Calculated properties

Within r2SCAN+rVV10, one H2 molecule in Hf2Si2O5N2 in the amorphous state (at the transition state in the bottleneck of one simulation cell, centered 1.77 Å from the nearest atom of the unperturbed glass, shortest contact H···O 1.83 Å) (remark: a learned potential made the glass; bonds of the glass change; what the saddle joins is unconfirmed; the barrier is only a lower bound for its path) is found to have an ω_harm of the guest (highest mode, fixed host) of 4020 cm^-1, an ω_harm of the guest (2nd highest mode, fixed host) of 970 cm^-1, a harmonic wavenumber ν̃ of the 3rd highest guest mode in a rigid glass matrix of 910 cm^-1, a 4th highest harmonic frequency of the guest (host atoms fixed) of 650 cm^-1 and a 5th highest harmonic frequency of the guest (host atoms fixed) of 620 cm^-1.

One H2O molecule in amorphous GeO2 (at one cell's lowest site, centred 1.74 Å from the nearest atom of the undisturbed glass, closest contact H to O 1.75 Å, at rest) was studied in r2SCAN+rVV10 (remark: a learned potential made the glass), where its 7th highest harmonic frequency of the guest (host atoms fixed) equals 390 cm^-1, its 8th highest harmonic frequency of the guest (host atoms fixed) equals 270 cm^-1 and its 9th highest harmonic frequency of the guest (host atoms fixed) equals 120 cm^-1.

One Cl2 molecule in carbon-doped oxide (SiCOH) with one CH3 per Si (amorphous Si22C22O33H66 model) (static structure, most stable location in one simulation box, center-to-nearest-atom distance in undisturbed glass: 1.9 Å, shortest contact: Cl···H 2.66 Å) was studied in r2SCAN+rVV10 (remark: the glass is a bond-switching model; for the intact gas, which may also react with the glass), where its ω_harm of the guest (highest mode, fixed host) equals 530 cm^-1, its ω_harm of the guest (2nd highest mode, fixed host) equals 130 cm^-1, its harmonic wavenumber ν̃ of the 3rd highest guest mode in a rigid glass matrix equals 110 cm^-1, its 4th highest harmonic frequency of the guest (host atoms fixed) equals 90 cm^-1, its 5th highest harmonic frequency of the guest (host atoms fixed) equals 70 cm^-1 and its 6th highest harmonic frequency of the guest (host atoms fixed) equals 50 cm^-1.

One H2O molecule in amorphous MgSiO3 (at one cell's lowest site, centred 2.52 Å from the nearest atom of the undisturbed glass, closest contact H to O 1.73 Å, at rest) was studied in r2SCAN+rVV10 (remark: a learned potential made the glass; for the intact gas, which may also react with the glass), where its ω_harm of the guest (highest mode, fixed host) equals 3570 cm^-1, its ω_harm of the guest (2nd highest mode, fixed host) equals 3080 cm^-1, its harmonic wavenumber ν̃ of the 3rd highest guest mode in a rigid glass matrix equals 1600 cm^-1, its 4th highest harmonic frequency of the guest (host atoms fixed) equals 920 cm^-1, its 5th highest harmonic frequency of the guest (host atoms fixed) equals 790 cm^-1 and its 6th highest harmonic frequency of the guest (host atoms fixed) equals 640 cm^-1.

Within r2SCAN+rVV10, one H2O molecule in amorphous GeS2 (at one cell's lowest site, centred 2.44 Å from the nearest atom of the undisturbed glass, closest contact O to Ge 1.91 Å, at rest) (remark: a learned potential made the glass; bonds of the glass change) is found to have an ω_harm of the guest (highest mode, fixed host) of 2880 cm^-1, an ω_harm of the guest (2nd highest mode, fixed host) of 2460 cm^-1, a harmonic wavenumber ν̃ of the 3rd highest guest mode in a rigid glass matrix of 1520 cm^-1, a 4th highest harmonic frequency of the guest (host atoms fixed) of 890 cm^-1, a 5th highest harmonic frequency of the guest (host atoms fixed) of 760 cm^-1 and a 6th highest harmonic frequency of the guest (host atoms fixed) of 620 cm^-1.

One Ar atom in x = 1.5 composition of a-SiOₓ modeled by Si44O66 (static structure, most stable location in one simulation box, center-to-nearest-atom distance in undisturbed glass: 3.1 Å, shortest contact: Ar···O 3.13 Å) was studied in r2SCAN+rVV10 (remark: the glass is a bond-switching model), where its ω_harm of the guest (highest mode, fixed host) equals 90 cm^-1, its ω_harm of the guest (2nd highest mode, fixed host) equals 60 cm^-1 and its harmonic wavenumber ν̃ of the 3rd highest guest mode in a rigid glass matrix equals 40 cm^-1.

Within r2SCAN+rVV10, one NH3 molecule in Si52N56H16 model of Si-rich a-SiN:H with 13% hydrogen content (at one cell's bottleneck, in a ring of 10 Si and 6 N atoms, centred 1.33 Å from the nearest atom of the undisturbed glass, closest contact H to H 1.65 Å, at the transition state) (remark: the glass is a bond-switching model; for the intact gas, which may also react with the glass; a lower path may be missing) is found to have an ω_harm of the guest (highest mode, fixed host) of 3540 cm^-1, an ω_harm of the guest (2nd highest mode, fixed host) of 3510 cm^-1, a harmonic wavenumber ν̃ of the 3rd highest guest mode in a rigid glass matrix of 3400 cm^-1, a 4th highest harmonic frequency of the guest (host atoms fixed) of 1650 cm^-1, a 5th highest harmonic frequency of the guest (host atoms fixed) of 1570 cm^-1 and a 6th highest harmonic frequency of the guest (host atoms fixed) of 1230 cm^-1.

Within r2SCAN+rVV10, one N2 molecule in LaAlO3 in the amorphous state (at the transition state in the bottleneck of one simulation cell, centered 1.44 Å from the nearest atom of the unperturbed glass, shortest contact N···O 2.56 Å) (remark: a learned potential made the glass; bonds of the glass change; what the saddle joins is unconfirmed; the barrier is only a lower bound for its path; a lower path may be missing; the top is approximate, as no saddle converged) is found to have an ω_harm of the guest (highest mode, fixed host) of 2360 cm^-1, an ω_harm of the guest (2nd highest mode, fixed host) of 300 cm^-1, a harmonic wavenumber ν̃ of the 3rd highest guest mode in a rigid glass matrix of 270 cm^-1, a 4th highest harmonic frequency of the guest (host atoms fixed) of 190 cm^-1 and a 5th highest harmonic frequency of the guest (host atoms fixed) of 170 cm^-1.

One CO2 molecule in BSG (Si30B8O72, B:Si = 4:15) (at one cell's bottleneck, in a ring of 6 Si, 2 B and 8 O atoms, centred 1.98 Å from the nearest atom of the undisturbed glass, closest contact C to O 2.32 Å, at the transition state) was studied in r2SCAN+rVV10 (remark: the glass is a bond-switching model), where its 7th highest harmonic frequency of the guest (host atoms fixed) equals 190 cm^-1 and its 8th highest harmonic frequency of the guest (host atoms fixed) equals 130 cm^-1.

One H2 molecule in amorphous MgAl2O4 (at one cell's lowest site, centred 2.34 Å from the nearest atom of the undisturbed glass, closest contact H to O 2.23 Å, at rest) was studied in r2SCAN+rVV10 (remark: a learned potential made the glass), where its ω_harm of the guest (highest mode, fixed host) equals 4240 cm^-1, its ω_harm of the guest (2nd highest mode, fixed host) equals 700 cm^-1, its harmonic wavenumber ν̃ of the 3rd highest guest mode in a rigid glass matrix equals 540 cm^-1, its 4th highest harmonic frequency of the guest (host atoms fixed) equals 450 cm^-1, its 5th highest harmonic frequency of the guest (host atoms fixed) equals 330 cm^-1 and its 6th highest harmonic frequency of the guest (host atoms fixed) equals 280 cm^-1.

One HF molecule in SiO2 (amorphous, ordinary density, from bond switching) (at one cell's bottleneck, in a ring of 7 Si and 7 O atoms, centred 2.38 Å from the nearest atom of the undisturbed glass, closest contact H to O 1.57 Å, at the transition state) was studied in r2SCAN+rVV10 (remark: the glass is a bond-switching model), where its ω_harm of the guest (highest mode, fixed host) equals 3530 cm^-1, its ω_harm of the guest (2nd highest mode, fixed host) equals 780 cm^-1, its harmonic wavenumber ν̃ of the 3rd highest guest mode in a rigid glass matrix equals 660 cm^-1, its 4th highest harmonic frequency of the guest (host atoms fixed) equals 280 cm^-1 and its 5th highest harmonic frequency of the guest (host atoms fixed) equals 180 cm^-1.

One N2 molecule in TiO2 in the amorphous state (static structure, most stable location in one simulation box, center-to-nearest-atom distance in undisturbed glass: 1.77 Å, shortest contact: N···O 2.40 Å) was studied in r2SCAN+rVV10 (remark: a learned potential made the glass; bonds of the glass change), where its ω_harm of the guest (highest mode, fixed host) equals 2500 cm^-1, its ω_harm of the guest (2nd highest mode, fixed host) equals 280 cm^-1, its harmonic wavenumber ν̃ of the 3rd highest guest mode in a rigid glass matrix equals 240 cm^-1, its 4th highest harmonic frequency of the guest (host atoms fixed) equals 170 cm^-1, its 5th highest harmonic frequency of the guest (host atoms fixed) equals 150 cm^-1 and its 6th highest harmonic frequency of the guest (host atoms fixed) equals 100 cm^-1.

One H2 molecule in Na2Si2O5 in the amorphous state (static structure, most stable location in one simulation box, center-to-nearest-atom distance in undisturbed glass: 2.83 Å, shortest contact: H···O 2.53 Å) was studied in r2SCAN+rVV10 (remark: a learned potential made the glass), where its ω_harm of the guest (highest mode, fixed host) equals 4280 cm^-1, its ω_harm of the guest (2nd highest mode, fixed host) equals 510 cm^-1, its harmonic wavenumber ν̃ of the 3rd highest guest mode in a rigid glass matrix equals 350 cm^-1, its 4th highest harmonic frequency of the guest (host atoms fixed) equals 310 cm^-1, its 5th highest harmonic frequency of the guest (host atoms fixed) equals 200 cm^-1 and its 6th highest harmonic frequency of the guest (host atoms fixed) equals 120 cm^-1.

One N2 molecule in amorphous TiSi2O6 (at one cell's lowest site, centred 3.07 Å from the nearest atom of the undisturbed glass, closest contact N to O 2.94 Å, at rest) was studied in r2SCAN+rVV10 (remark: a learned potential made the glass), where its ω_harm of the guest (highest mode, fixed host) equals 2490 cm^-1, its ω_harm of the guest (2nd highest mode, fixed host) equals 150 cm^-1, its harmonic wavenumber ν̃ of the 3rd highest guest mode in a rigid glass matrix equals 120 cm^-1, its 4th highest harmonic frequency of the guest (host atoms fixed) equals 110 cm^-1, its 5th highest harmonic frequency of the guest (host atoms fixed) equals 70 cm^-1 and its 6th highest harmonic frequency of the guest (host atoms fixed) equals 40 cm^-1.

Within r2SCAN+rVV10, one H2O molecule in CaMgSi2O6 in the amorphous state (static structure, most stable location in one simulation box, center-to-nearest-atom distance in undisturbed glass: 2.2 Å, shortest contact: H···O 1.43 Å) (remark: a learned potential made the glass; for the intact gas, which may also react with the glass) is found to have an ω_harm of the guest (highest mode, fixed host) of 3670 cm^-1, an ω_harm of the guest (2nd highest mode, fixed host) of 2450 cm^-1, a harmonic wavenumber ν̃ of the 3rd highest guest mode in a rigid glass matrix of 1470 cm^-1, a 4th highest harmonic frequency of the guest (host atoms fixed) of 1160 cm^-1, a 5th highest harmonic frequency of the guest (host atoms fixed) of 810 cm^-1 and a 6th highest harmonic frequency of the guest (host atoms fixed) of 660 cm^-1.

Within r2SCAN+rVV10, one NH3 molecule in GeSe2 in the amorphous state (static structure, most stable location in one simulation box, center-to-nearest-atom distance in undisturbed glass: 3.22 Å, shortest contact: N···Ge 2.15 Å) (remark: a learned potential made the glass; bonds of the glass change) is found to have an ω_harm of the guest (highest mode, fixed host) of 3460 cm^-1, an ω_harm of the guest (2nd highest mode, fixed host) of 3360 cm^-1, a harmonic wavenumber ν̃ of the 3rd highest guest mode in a rigid glass matrix of 3280 cm^-1, a 4th highest harmonic frequency of the guest (host atoms fixed) of 1610 cm^-1, a 5th highest harmonic frequency of the guest (host atoms fixed) of 1590 cm^-1 and a 6th highest harmonic frequency of the guest (host atoms fixed) of 1230 cm^-1.

Within r2SCAN+rVV10, one triplet O2 molecule in Y2Si2O7 in the amorphous state (at the transition state in the bottleneck of one cell, centered 1.75 Å from the nearest atom of the unperturbed glass, shortest contact O···O 2.23 Å) (remark: a learned potential made the glass; bonds of the glass change; the search can miss sites where the gas takes an electron or reacts; what the saddle joins is unconfirmed; the barrier is only a lower bound for its path; the gas is partly an ion, which semilocal DFT favours; some of the gas's spin passes to the glass; one of the path's saddles is unconfirmed, so the barrier may be too low; a lower path may be missing) is found to have an ω_harm of the guest (highest mode, fixed host) of 1330 cm^-1, an ω_harm of the guest (2nd highest mode, fixed host) of 390 cm^-1, a harmonic wavenumber ν̃ of the 3rd highest guest mode in a rigid glass matrix of 320 cm^-1, a 4th highest harmonic frequency of the guest (host atoms fixed) of 240 cm^-1 and a 5th highest harmonic frequency of the guest (host atoms fixed) of 160 cm^-1.